{"formula": "Cu5PtCo", "sg": "R3m, #160", "case": "+1.2% (0001) biaxial strain", "xc": "PBEsol", "remark": "doubtful", "strain energy Es [meV/atom]": 4.119}
{"formula": "HgAg2GeS2Se2", "sg": "Fmm2, #42", "xc": "HSE06", "computed electronic band gap [eV]": 0.86}
{"formula": "V3Te4", "sg": "C2/m, #12", "case": "applied [100]–[010] shear of +4.5%", "xc": "BEEF-vdW", "computed electronic band gap [eV]": 0.00}
{"formula": "TlIn3Pt4", "sg": "Fmmm, #69", "xc": "PBEsol", "calculated density [g/cm3]": 15.49, "average nearest-neighbour interatomic distance [angstrom]": 2.827, "a-axis lattice constant [angstrom]": 6.442, "lattice constant b [angstrom]": 6.598, "unit-cell parameter c [angstrom]": 13.41, "mean distance d_avg of the 8 nearest atoms from the Tl site [angstrom]": 2.896}